intermetallic YPtGa2Al4 (P4/mmm) by r2SCAN → mean Y Bader volume 17.1 Å³, mean Pt Bader volume 38.8 Å³, mean Ga Bader volume 28.1 Å³, mean Al Bader volume 8.3 Å³
intermetallic La2Rh3Pt (R-3m) by r2SCAN → mean La Bader volume 19.5 Å³, mean Rh Bader volume 18.2 Å³, mean Pt Bader volume 20.3 Å³
manganese iron cobalt silicide (Mn4FeCo10Si5) (R-3m) by r2SCAN → mean Mn Bader volume 9.5 Å³, mean Fe Bader volume 9.7 Å³, mean Co Bader volume 11.2 Å³, mean Si Bader volume 11.7 Å³
titanium vanadium carbide (TiV5C4) (C2/m) by r2SCAN → mean Ti Bader volume 7.4 Å³, mean V Bader volume 10.6 Å³, mean C Bader volume 11.1 Å³
hafnium platinum arsenide (Hf3Pt3As4) (I-43d) by r2SCAN → mean Hf Bader volume 13.5 Å³, mean Pt Bader volume 21.1 Å³, mean As Bader volume 19.7 Å³
sodium lithium tin bromide (Na2LiSnBr6) (R3) by r²SCAN+rVV10 → mean Na Bader volume 9.3 Å³, mean Li Bader volume 4.0 Å³, mean Sn Bader volume 18.6 Å³, mean Br Bader volume 40.8 Å³
Zr4Cu3Ga (Pmm2) by r2SCAN → mean Zr Bader volume 16.5 Å³, mean Cu Bader volume 18.8 Å³, mean Ga Bader volume 20.7 Å³
Ti2FePdBi2 (I-42d) by r2SCAN → mean Ti Bader volume 12.5 Å³, mean Fe Bader volume 16.4 Å³, mean Pd Bader volume 22.1 Å³, mean Bi Bader volume 28.1 Å³
manganese scandium indium sulfide (MnScInS3) (Cmcm) by r2SCAN → mean Mn Bader volume 12.6 Å³, mean Sc Bader volume 10.1 Å³, mean In Bader volume 27.1 Å³, mean S Bader volume 27.6 Å³
copper gold germanide (Cu6AuGe2) (P-62m) by r2SCAN → mean Cu Bader volume 11.9 Å³, mean Au Bader volume 18.3 Å³, mean Ge Bader volume 15.2 Å³
Pb3MnCl8 (C222) by r²SCAN+U+rVV10 → mean Pb Bader volume 24.3 Å³, mean Mn Bader volume 11.5 Å³, mean Cl Bader volume 34.0 Å³
manganese palladium germanide (Mn2Pd3Ge) (C2/m) by r2SCAN → mean Mn Bader volume 11.1 Å³, mean Pd Bader volume 17.3 Å³, mean Ge Bader volume 14.9 Å³
intermetallic YNiCu3 (Cmcm) by r2SCAN → mean Y Bader volume 15.0 Å³, mean Ni Bader volume 13.8 Å³, mean Cu Bader volume 15.1 Å³
Bi2InS4 (Pbam) by r2SCAN → mean Bi Bader volume 25.0 Å³, mean In Bader volume 15.4 Å³, mean S Bader volume 26.9 Å³
barium zinc antimonide (BaZnSb2) (Pnma) by r²SCAN+rVV10 → mean Ba Bader volume 28.2 Å³, mean Zn Bader volume 17.0 Å³, mean Sb Bader volume 37.4 Å³
cadmium phosphide (CdP15) (P-1) by r²SCAN+rVV10 → mean Cd Bader volume 20.9 Å³, mean P Bader volume 20.0 Å³
Hg3ZrTe2Br6 (C2/m) by r²SCAN+rVV10 → mean Hg Bader volume 28.4 Å³, mean Zr Bader volume 12.7 Å³, mean Te Bader volume 35.5 Å³, mean Br Bader volume 36.1 Å³
calcium iridium aluminum silicide (Ca3IrAl3Si2) (P-62m) by r2SCAN → mean Ca Bader volume 13.2 Å³, mean Ir Bader volume 38.9 Å³, mean Al Bader volume 11.2 Å³, mean Si Bader volume 33.0 Å³
scandium tin selenide (Sc3SnSe2) (Immm) by r2SCAN → mean Sc Bader volume 11.9 Å³, mean Sn Bader volume 36.1 Å³, mean Se Bader volume 30.5 Å³
La2GaGe (Amm2) by r2SCAN → mean La Bader volume 26.4 Å³, mean Ga Bader volume 27.4 Å³, mean Ge Bader volume 30.2 Å³
Ba3Sb2O6 (P-1) by r2SCAN → mean Ba Bader volume 25.1 Å³, mean Sb Bader volume 23.4 Å³, mean O Bader volume 17.0 Å³
Sm2Fe12P7 (P-6) by r2SCAN → mean Sm Bader volume 16.0 Å³, mean Fe Bader volume 10.8 Å³, mean P Bader volume 15.8 Å³
gallium titanium tantalum oxide (GaTiTaO6) (P42nm) by r2SCAN → mean Ga Bader volume 7.0 Å³, mean Ti Bader volume 6.8 Å³, mean Ta Bader volume 8.9 Å³, mean O Bader volume 12.2 Å³
barium magnesium plutonium oxide (Ba3MgPu2O9) (P-3m1) by r²SCAN+U → mean Ba Bader volume 23.2 Å³, mean Mg Bader volume 4.8 Å³, mean Pu Bader volume 14.1 Å³, mean O Bader volume 14.2 Å³